{"compound": "VO(AsO₄)", "space_group": "Pnma", "system": "conduction-band electrons", "method": "HSE06 + spin-orbit coupling", "remark": "The electrons are so heavy that they may hop rather than move in bands, which the calculation assumes", "maximum power factor divided by relaxation time at 300 K [×10¹⁰ W/(m K² s)]": 9.4, "maximum power factor divided by relaxation time at 600 K [×10¹⁰ W/(m K² s)]": 12, "maximum power factor divided by relaxation time at 900 K [×10¹⁰ W/(m K² s)]": 13}
{"compound": "Cd₂Sn₂Sb₃As", "space_group": "C2", "system": "conduction-band electrons", "method": "HSE06 + spin-orbit coupling", "maximum PF/τ at 300 K with a Seebeck coefficient of at least 100 μV/K in magnitude [×10¹⁰ W/(m K² s)]": 0.40}